Calculated properties

Calculations on the recoil ejection of SiBr3 from the surface of initially bare Si(100), with buckled dimers (p(2×2)), then modified (added Br: 13.5 per nm²) (kick along the outward normal to the group SiBr3 as a whole, which has 1 Si-Si bond to the surface and whose Si lies 2.04 Å below the highest atom, 1.18 nm² cell at 0 K) with r2SCAN (remark: Bader's method divides the host's own bonds unreliably) yield a Bader charge of the kicked Si (before the kick) of 1.90 e and a mean Bader charge of the Si bonded to it (before the kick) of 1.26 e.